Computed values

With r2SCAN+rVV10, we obtain for interstitial F in antimonselite (antimony(III) selenide) a nearest-neighbour distance dNN of F (neighbour: Sb), charge +1 of 2.04 Å and a nearest-neighbour distance dNN of F (neighbour: Sb), charge -1 of 2.24 Å.